Simulation summary

At the DFT-r2SCAN level, Sc2NiZn (space group Fm-3m) shows a density of states N(E) averaged over approximately E_F ± 0.2 eV of 0.629 states/eV per atom, a mean Fermi speed of 4.659 10⁵ m/s, a Drude plasma energy ħω_p averaged over directions of 4.716 eV and an orientationally averaged ρλ figure of merit of 11.18 10⁻¹⁶ Ω m².
According to DFT-r2SCAN, vanadium aluminum carbide MAX phase (space group No. 194) (ε_biax = -0.5% in the (10-10) plane) has a density of states N(E) averaged over approximately E_F ± 0.2 eV of 0.538 states/eV per atom, a strain energy E_s of 0.717 meV atom⁻¹ and a mean in-plane stress (negative in compression) of -2.036 GPa.
According to DFT-r2SCAN, Sr2MgCu (space group No. 99) has a density of states N(E) averaged over approximately E_F ± 0.2 eV of 0.530 states/eV per atom, a mean Fermi speed of 5.076 10⁵ m/s, a Drude plasma energy ħω_p averaged over directions of 3.900 eV, an in-plane Drude plasma frequency of 3.757 eV, an intraband plasma frequency ω_p (E ∥ c) of 4.173 eV and an orientationally averaged ρλ figure of merit of 20.24 10⁻¹⁶ Ω m².
At the AM05 level, ruthenium monosilicide (space group No. 62) shows a density of states N(E) averaged over approximately E_F ± 0.2 eV of 0.673 states/eV per atom.
At the MS0 level, Hf2Ge (space group I4/mcm) (+3% uniaxial strain along [100]) (remark: doubtful) shows a density of states N(E) averaged over approximately E_F ± 0.2 eV of 0.354 states/eV per atom.
At the DFT-HSE06 level, EuMg2Au (space group No. 63) shows a density of states N(E) averaged over approximately E_F ± 0.2 eV of 0.439 states/eV per atom, a spin polarization near E_F of 8.38 %, a G_Hill of 20.58 GPa, a VRH Young's modulus of 52.32 GPa, a largest on-site spin moment of 6.988 μB and a VRH Poisson's ratio of 0.271.
According to DFT (LDA), SrCaPd2Ga2 (space group No. 164) has a density of states N(E) averaged over approximately E_F ± 0.2 eV of 0.611 states/eV per atom.
At the DFT-PBEsol level, rhodium (space group No. 166) shows a density of states N(E) averaged over approximately E_F ± 0.2 eV of 1.487 states/eV per atom, a mean Fermi speed of 4.104 10⁵ m/s, a G_Hill of 139.1 GPa, a VRH Young's modulus of 360.6 GPa, a ΔE vs. FCC of 28.82 meV atom⁻¹ and a VRH Poisson's ratio of 0.297. As measured, Rh (Fm-3m) has a Young's modulus of 386 GPa (293 K, 99% purity) and a Poisson's ratio of 0.27. As measured, Rh (fcc, Fm-3m) has a shear modulus of 147 GPa.
According to DFT-PBEsol, VTiSiC3 (space group No. 156) (at 1.5 gigapascals) has a density of states N(E) averaged over approximately E_F ± 0.2 eV of 0.428 states/eV per atom.
At the DFT-HSE06 level, LuSc2InN (space group No. 123) shows a density of states N(E) averaged over approximately E_F ± 0.2 eV of 0.386 states/eV per atom.
At the DFT-r2SCAN level, Ti2Ag (space group I4/mmm) (+2% uniaxial strain along [100], other dimensions held) shows a density of states N(E) averaged over approximately E_F ± 0.2 eV of 0.572 states/eV per atom, a mean Fermi speed of 3.741 10⁵ m/s, a strain energy E_s of 4.289 meV atom⁻¹ and a uniaxial stress (tension positive) of 3.996 GPa.
According to BLYP, HfTi3P2 (space group No. 107) has a density of states N(E) averaged over approximately E_F ± 0.2 eV of 0.626 states/eV per atom.
According to rev-vdW-DF2, TiNbRu3Ga (space group No. 38) (+1.5% strain applied along the [001] axis) has a density of states N(E) averaged over approximately E_F ± 0.2 eV of 0.206 states/eV per atom.
According to MS0, PtZnAg2 (space group P4mm) has a density of states N(E) averaged over approximately E_F ± 0.2 eV of 0.253 states/eV per atom and a mean Fermi speed of 10.81 10⁵ m/s.
At the TM level, TaPt (space group No. 63) shows a density of states N(E) averaged over approximately E_F ± 0.2 eV of 0.924 states/eV per atom and a mean Fermi speed of 3.536 10⁵ m/s.
At the SCAN level, ThCr2Si2-type LaNi2As2 (under biaxial strain of +1.5% in the (001) plane, other dimensions fixed) shows a density of states N(E) averaged over approximately E_F ± 0.2 eV of 0.509 states/eV per atom.